Q: What does DFT (LDA) give for Ba2TaSnO6 (P4/mmm) (in the Pb2TaSnO6 lattice)?
A: The mean distance from the Ba site to its 12 nearest neighbours is 2.858 Å.